1. AlGaSi2O6 (space group P31m): PBEsol+D3 (remark: doubtful: it includes the strain energy of another functional's geometry) ΔH_mix relative to GaSiO3 (P-31m) and AlSiO3 (P-31m) -21.12 meV per atom